With r2SCAN, we obtain for BaBiSe₂F [P4/nmm] (uniaxially strained by +1.5% along [110], zero transverse strain) an electron effective mass m* of 0.16 mₑ.

Calculations on SiGeC2 [P3m1] (at 4 GPa) with r2SCAN yield an electron effective mass m* of 0.38 mₑ.